With r2SCAN+rVV10, we obtain for ZnIn₂SnO₆ in No. 54 a total magnetic moment per atom of 0.00 μB per atom. With DFT-r2SCAN, we obtain for NiAu₄S₃ in No. 12 a total magnetic moment per atom of 0.00 μB per atom. Calculations on Rh₂ZrO₅ in No. 15 with DFT-r2SCAN yield a total magnetic moment per atom of 0.00 μB per atom. Calculations on cobalt distannide in No. 140 with DFT-r2SCAN yield a total magnetic moment per atom of 0.00 μB per atom. Calculations on Cr₆C in No. 12 with DFT-r2SCAN (remark: the magnetic order is undecided) yield a total magnetic moment per atom of 0.07 μB per atom. Calculations on Ruddlesden–Popper Sr₃Fe₂O₅F₂ with DFT-r2SCAN yield a total magnetic moment per atom of 0.00 μB per atom. With r2SCAN+U, we obtain for Ac₂Cu₂O₅ in No. 84 a total magnetic moment per atom of 0.00 μB per atom. With DFT-r2SCAN, we obtain for ScVN₂ in No. 194 a total magnetic moment per atom of 0.00 μB per atom. Calculations on MnFeAl in No. 107 with DFT-r2SCAN yield a total magnetic moment per atom of 1.93 μB per atom. Calculations on CuPd₂Te₂ in No. 5 with r2SCAN+rVV10 yield a total magnetic moment per atom of 0.00 μB per atom. Calculations on Cu20Fe2O13 in C2 with DFT-HSE06 yield a total magnetic moment per atom of 0.00 μB per atom. Calculations on Na₂Li₂Mn₂P₂S in No. 107 with DFT-r2SCAN yield a total magnetic moment per atom of 0.00 μB per atom. With r2SCAN+rVV10, we obtain for CdMoTe2 in Cm a total magnetic moment per atom of 0.00 μB per atom. With DFT-r2SCAN, we obtain for V₆NiSn in No. 200 a total magnetic moment per atom of 0.48 μB per atom. With DFT-r2SCAN, we obtain for Mg₂ZrO₃ in No. 11 a total magnetic moment per atom of 0.00 μB per atom. Calculations on MgMn₃Ni₄ in No. 229 with DFT-r2SCAN yield a total magnetic moment per atom of 1.82 μB per atom. Calculations on Ti₃NbAs₅ in No. 8 with r2SCAN+rVV10 yield a total magnetic moment per atom of 0.00 μB per atom. Calculations on TiNb₂S₄ in No. 51 with r2SCAN+rVV10 yield a total magnetic moment per atom of 0.00 μB per atom. Calculations on FeSi-type ruthenium monosilicide with DFT-r2SCAN yield a total magnetic moment per atom of 0.00 μB per atom. Calculations on Mg₂Mn₂SnSb in No. 99 with DFT-r2SCAN yield a total magnetic moment per atom of 0.00 μB per atom. With r2SCAN+rVV10, we obtain for Zr5GaBi2 in Pnma a total magnetic moment per atom of 0.00 μB per atom. Calculations on BeWN₂ in No. 156 with DFT-r2SCAN yield a total magnetic moment per atom of 0.00 μB per atom. With r2SCAN+rVV10, we obtain for Y2SbS3 in P-3m1 a total magnetic moment per atom of 0.00 μB per atom. Calculations on BaMn₂SbP in No. 107 with r2SCANh yield a total magnetic moment per atom of 0.00 μB per atom. Calculations on CoV₃W₂Te₁₂ in No. 156 with DFT-r2SCAN (remark: the magnetic order is undecided) yield a total magnetic moment per atom of 0.18 μB per atom. With DFT-HSE06, we obtain for HfTi₂O₅ in No. 63 a total magnetic moment per atom of 0.00 μB per atom. Calculations on NaCu₂TiTe₃ in No. 160 with DFT-r2SCAN (remark: the magnetic order is undecided) yield a total magnetic moment per atom of 0.00 μB per atom. With r2SCAN+U, we obtain for Y₃MnO₆ in No. 123 (remark: the magnetic order is undecided) a total magnetic moment per atom of 0.42 μB per atom. With r2SCAN+U, we obtain for Li₂FeF₄ in No. 141 (remark: the magnetic order is undecided) a total magnetic moment per atom of 0.57 μB per atom. With DFT-r2SCAN, we obtain for Mg₃FeInN₄ in No. 20 a total magnetic moment per atom of 0.00 μB per atom. Calculations on Ir2VO7 in P-1 with r2SCAN+rVV10 yield a total magnetic moment per atom of 0.00 μB per atom. With r2SCAN+rVV10, we obtain for Cu₃Ga₂P₄ in No. 38 a total magnetic moment per atom of 0.00 μB per atom.